Computed values

| Compound | Space group | System | Theory | Remark | Result |
|---|---|---|---|---|---|
| the reaction Me-amd* → CH3CNCH3* + CH3N* on Al/Sc-terminated Al3Sc(111) | - | Me-amd: N,N'-dimethylacetamidinate | harmonic transition-state theory on RPBE//rev-vdW-DF2 | - | 200 °C forward rate constant, log10(k/s⁻¹) 9.2; 300 °C forward rate constant, log10(k/s⁻¹) 9.8; 400 °C forward rate constant, log10(k/s⁻¹) 10.2; log10 of the reverse rate constant in s⁻¹ at 300 °C, per site at unit coverages 0.2 |
| diamond-cubic Ge | - | Zr$_\text{Ge}$, neutral, Zr relaxed off-center, defect concentration 1 × 10²⁰ cm⁻³ | HSE06 (partly with r²SCAN force constants) + T-matrix and Boltzmann transport | the same calculation in r2SCAN missed its lab check; from a small supercell, whose images affect the defect strongly | phononic thermal conductivity k$_{ph}$ at 200 K 41.3 W/(m K); phononic thermal conductivity k$_{ph}$ at 400 K 25.0 W/(m K); phononic thermal conductivity k$_{ph}$ at 600 K 18.4 W/(m K) |
| diamond cubic Si | - | (Al$_\text{Si}$ + In$_\text{Si}$) complex, charge -1, spin 1/2, about C3v symmetry, nucleus: Al with 3 Si at 2.39 to 2.40 Å and 1 In at 2.71 Å, part of the defect and with the most spin | r²SCAN on HSE06 geometries | - | ²⁷Al nuclear quadrupole coupling constant (NQCC) 12.4 MHz; integrated spin magnetization in the atom's Voronoi volume 0.269 electrons |
| zinc-blende GaAs | F-43m | C on As's site next to a vacancy of As, in its lowest form at each charge | hybrid DFT (HSE06) | - | change in defect formation energy at -1.5% volumetric strain under hydrostatic deformation, charge state 0 -250 meV; change in defect formation energy at +1.5% volumetric strain under hydrostatic deformation, charge state 0 227 meV; ΔE$_f$ at -2% biaxial strain in the (001) plane, lowest-energy defect orientation, q = 0 -567 meV; ΔE$_f$ at +2% biaxial strain in the (001) plane, lowest-energy defect orientation, q = 0 203 meV; change in defect formation energy at -1% strain under uniaxial stress along [110] for charge state 0, most favorable orientation -191 meV; change in defect formation energy at +1% strain under uniaxial stress along [110] for charge state 0, most favorable orientation 34 meV |
| indium gallium zinc oxide (InGaZnO$_4$) | No. 10 | (Ga$_\text{Zn}$ + Vac$_\text{Zn}$) complex, Ga and Zn ordered in rows, charge 0, spin 1/2, about Cs symmetry, nucleus: Ga with 5 O at 1.86 to 2.15 Å, 4.47 Å from the atom with the most spin, mean of 2 alike | PBEsol on HSE06 geometries | this charge is never the stable one; the isotropic part lacks core polarization | ⁶⁹Ga isotropic hyperfine coupling -8.76 MHz; Ga-69 dipolar hyperfine constant A$_{dip}$ (A∥ = A$_{iso}$ + 2A_dip) 0.35 MHz |
| the reaction Al(CH3)3(g) + RuO4(g) → RuAl(s) + 3/2 C2H6(g) + 2 O2(g) | - | - | CCSD(T) with measured sublimation enthalpies and rev-vdW-DF2's formation energy of the solid | - | ΔH$_r$ at 298 K 0.19 eV |
| clean m-HfO$_2$(-111) | - | reaction Hf(CH3COO)4* + 4 H* (on O) → Hf vacancy holding 4 H + Hf(CH3COO)4(g) at a top Hf atom (originally bonded to 6 O), 1.31 nm² supercell | r²SCAN+rVV10 | not checked against measurements; a state may be metastable; crowded by its periodic images; the last uptake includes an O atom's return to its site | etch product desorption energy 5.53 eV |
| Ir | No. 225 | Mo$_\text{Ir}$ | DFT (r2SCAN) | - | partial charge on molybdenum from Bader analysis 1.23 e; Mo magnetic moment 0.0 μ_B; trace of the relaxation volume tensor 0.9 Å^3; shortest Mo-Ir interatomic distance 2.70 Å |
| bare Mo(110) | - | ordered monolayer of the amine C4H11N (R-NH2 → RNH2*, R = butyl), 4.09 molecules per nm², 2 per cell | rev-vdW-DF2 | this kind of calculation missed its lab check; such changes were mostly too negative | ΔWF upon coating -2.50 eV |
| reaction Al(acac)* → Al* + acac* on Al-terminated θ-CuAl2(001) | - | acac: acetylacetonate | r²SCAN+rVV10//rev-vdW-DF2 | the same calculation in rev-vdW-DF2 missed its lab check; the surface itself rearranges; DFT didn't follow the whole path | activation energy (E$_a$) relative to the adsorbed reactant state 0.76 eV |
| gas-phase reaction Pt(CO)3(PEt3) → Pt(CO)2(PEt3) + CO | - | - | r²SCAN-D4//PBE0-D3(BJ) | not checked against measurements | BDE_298 90.2 kJ mol⁻¹ |
| amorphous Al2O3 with 7.2 F per nm² | - | surface Al atom (bonded to F and 4 O, and to S of the adsorbate; 1.8 Å below the adsorbate-free surface's top heavy atom) beside intact adsorbed H2S, coverage 0.90 per nm² | PBEsol ΔSCF on r²SCAN+rVV10 geometries | its lab check passed, but had no case like this; one small patch, and a learned potential made the glass; the surface is metastable, as it has a lower form; its calibration, in a metal, may not carry over; a bond of the surface opens | Al 2p3/2 BE (vs. E$_{vac}$ of the adsorbate-free surface, one-point calibration to experiment) 81.42 eV |